W6Re2PtC7 (space group R-3m) by r2SCAN -> surface energy of the lowest termination of the easiest face at the C-rich limit 1.86 J/m², work function of the lowest termination of the easiest face at the C-rich limit 5.57 eV
Re7CN2 (space group P-6m2), rich: C by r2SCAN -> surface energy of the lowest termination of the easiest face at the C-rich limit 1.33 J/m², work function of the lowest termination of the easiest face at the C-rich limit 6.78 eV